According to PET-OMAD-S (machine-learned potential), MgPbSn2S3Se (Pm) has a min. optical phonon freq. at Γ (imag. as negative) of 34.97 cm⁻¹.

At the PBEsol level, orthorhombic ZrV$_{3}$C$_{2}$N$_{2}$ (Pmmm) shows a density of states N(E) averaged over approximately E$_{F}$ ± 0.2 eV of 0.577 states/eV per atom, a Voigt–Reuss–Hill shear modulus of 186.1 GPa, a Hill-averaged Young's modulus of 463.0 GPa, a Poisson's ratio from the Hill-averaged bulk and shear moduli of 0.244, a longitudinal sound speed in the polycrystalline material of 9.226 km s⁻¹ and a polycrystalline transverse sound velocity of 5.370 km s⁻¹.